1. monoclinic S3Zr2 (No. 12): the RPA on the bulk modulus (on r2SCAN's orbitals) B_RPA 85 GPa
2. tetragonal Ni2ScSi2 (No. 139): the RPA on the bulk modulus (on r2SCAN's orbitals) B_RPA 143.1 GPa
3. tetragonal AgAlSe4Zn2 (No. 121): the RPA on the bulk modulus (on r2SCAN's orbitals) B_RPA 64 GPa
4. ScCu2 (I4/mmm): the RPA on the bulk modulus (on r2SCAN's orbitals) B_RPA 107.7 GPa
5. tetragonal F7KRb2Zn2 (No. 139): the RPA on the bulk modulus (on r2SCAN's orbitals) B_RPA 58.9 GPa
6. MgNi2Si2 (Cmcm): the RPA on the bulk modulus (on r2SCAN's orbitals) B_RPA 125 GPa
7. Ti2PdCu2 (P4/nmm): the RPA on the bulk modulus (on r2SCAN's orbitals) B_RPA 147 GPa
8. orthorhombic As3In5S3 (No. 25): the RPA on the bulk modulus (on r2SCAN's orbitals) B_RPA 36.7 GPa
9. Sc2InAl (P4/mmm): the RPA on the bulk modulus (on r2SCAN's orbitals) B_RPA 77.9 GPa